Simulation summary

## (11-20) LiS2Sc surface (P-6m2), 13.0 Å film
PBEsol results
average nearest-neighbor distance ⟨dNN⟩: 2.465 Å
film thickness measured between the outermost atomic centers: 11.64 Å
shortest nearest-neighbor distance: 2.370 Å

## (110) AlN surface (F-43m), 7.8 Å film
PBE results
average nearest-neighbor distance ⟨dNN⟩: 1.853 Å
film thickness measured between the outermost atomic centers: 6.209 Å
shortest nearest-neighbor distance: 1.796 Å

## (001) Te surface (Pm-3m), 12.8 Å film
PBE results
average nearest-neighbor distance ⟨dNN⟩: 3.107 Å
film thickness measured between the outermost atomic centers: 9.389 Å
shortest nearest-neighbor distance: 3.038 Å

## In3SSe2 (Cm), two-dimensional crystal, 1 layer
PBE+D3(BJ) results
average nearest-neighbor distance ⟨dNN⟩: 2.600 Å
thickness between the outermost atoms: 5.444 Å
unit cell dimension a: 3.979 Å
b-axis lattice constant: 20.63 Å

## (001) pyrite-type RhTe2 surface, 6.4 Å film
r2SCAN results
average nearest-neighbor distance ⟨dNN⟩: 2.631 Å
film thickness measured between the outermost atomic centers: 4.878 Å
shortest nearest-neighbor distance: 2.630 Å

## (110) In3K surface (Fm-3m), 5.4 Å film
PBEsol results
average nearest-neighbor distance ⟨dNN⟩: 3.154 Å
film thickness measured between the outermost atomic centers: 4.662 Å
shortest nearest-neighbor distance: 2.976 Å

## (100) As2Ga2InP surface (Imm2), 6.1 Å film
PBEsol results
average nearest-neighbor distance ⟨dNN⟩: 2.441 Å
film thickness measured between the outermost atomic centers: 4.709 Å
shortest nearest-neighbor distance: 2.354 Å

## (100) PtSi2Zr surface (Pmn21), 6.1 Å film
LDA results
average nearest-neighbor distance ⟨dNN⟩: 2.527 Å
film thickness measured between the outermost atomic centers: 4.306 Å
shortest nearest-neighbor distance: 2.433 Å

## (001) C54-Si2Ti surface, 4.3 Å film
PBE results
average nearest-neighbor distance ⟨dNN⟩: 2.478 Å
film thickness measured between the outermost atomic centers: 2.222 Å
shortest nearest-neighbor distance: 2.445 Å

## (100) GeSiTi surface (C2/c), 8.5 Å film
PBEsol results
average nearest-neighbor distance ⟨dNN⟩: 2.549 Å
film thickness measured between the outermost atomic centers: 6.517 Å
shortest nearest-neighbor distance: 2.514 Å

## delafossite CuYO2 (R-3m), (11-20) surface, 3.5 Å film
PBEsol results
average nearest-neighbor distance ⟨dNN⟩: 1.869 Å
film thickness measured between the outermost atomic centers: 1.870 Å
shortest nearest-neighbor distance: 1.789 Å

## HfS3SeSn (Cm), two-dimensional crystal, 2 layers
PBE+D3(BJ) results
average nearest-neighbor distance ⟨dNN⟩: 2.573 Å
thickness between the outermost atoms: 9.011 Å
average spacing between adjacent layers: 5.906 Å